Simulation summary

According to VASP (PBEsol), 10^17.2 cm⁻³ Zn-doped CuAlS2 from growth at 600 °C, Cu share 0.8 and anion share 0.4 has a compensating charge density (log10 of the value in cm⁻³) of 14.25 and a thermodynamic supersaturation of -0.730 eV.